First-principles data

Within DFT-PBEsol, Sc substituting for In in Pd5InSe (P4/mmm) (1 in 4) is found to have an average DOS within approximately ±0.4 eV of the Fermi level of 0.421 states/eV per atom.